DFT results

Task: estimate the r2SCAN result for the (211) facet of CsCl-type OsAl.
Answer: vacuum work function 5.0 eV